First-principles data

crystal	space group	case	functional	remark	result
Sn₃Pd₂	P6₃/mmc	biaxially strained by -4.5% in the (101̄0) plane, cell otherwise fixed	PBEsol	-	density of states within about 0.2 eV of the Fermi level 0.279 states/eV per atom; energy relative to the unstrained cell 69.95 meV/atom; mean in-plane stress, positive in tension -13.09 GPa
Fe₅Mo	P6̄2m	-	r2SCAN	doubtful	density of states within about 0.2 eV of the Fermi level 1.128 states/eV per atom; spin polarisation near the Fermi level -43.73 %; largest spin moment on one atom 2.196 μB
Ag₃KF₆	Cmmm	-	SOGGA	-	density of states within about 0.2 eV of the Fermi level 0.430 states/eV per atom
Al₅Ni₄Ta	P4/mmm	(001) plane strained biaxially by +1%	LAK	-	density of states within about 0.2 eV of the Fermi level 0.401 states/eV per atom
In₄PSb₃	R3m	ε_[0001] = -1.5%, uniaxial	PBEsol	-	density of states within about 0.2 eV of the Fermi level 0.056 states/eV per atom; energy relative to the unstrained cell 1.712 meV/atom; uniaxial stress, positive in tension -1.114 GPa
AuNb₆Ti	Amm2	-	r2SCAN	-	density of states within about 0.2 eV of the Fermi level 0.832 states/eV per atom
AlZn₂Y	P6₃/mmc	in the unit cell of YPd₂Al	r²SCAN+SOC	-	density of states within about 0.2 eV of the Fermi level 0.201 states/eV per atom
AlMo₂N	P6₃/mmc	biaxially strained by +2% in the (112̄0) plane, cell otherwise fixed	r²SCAN+rVV10	-	density of states within about 0.2 eV of the Fermi level 0.626 states/eV per atom
FeSc₂BaO₆	R3̄	-	MVS	-	density of states within about 0.2 eV of the Fermi level 0.440 states/eV per atom; spin polarisation near the Fermi level 100 %; largest spin moment on one atom 3.496 μB
Pb₇Sn₂Si	Cm	at 2 GPa	LDA	-	density of states within about 0.2 eV of the Fermi level 0.189 states/eV per atom
ZnSn₂PbTe₄	P2/m	-	N12	-	density of states within about 0.2 eV of the Fermi level 0.192 states/eV per atom
Pt3Se	Cmcm	-	vdW-DF2	-	density of states within about 0.2 eV of the Fermi level 0.713 states/eV per atom